Simulation summary

* N on O's site with added F near the interface of amorphous SiO2 on amorphous InGaZnO4, 1.3 Å into the amorphous InGaZnO4 from interface 1: HISS (remark: one site in one model; shallow levels aren't counted; includes a wider rearrangement of the stack; its depth differs with its charge) thermodynamically stable charge state with EF at the valence band maximum of amorphous InGaZnO4 6 e, most stable charge state when EF lies at the CBM of a-InGaZnO4 -2 e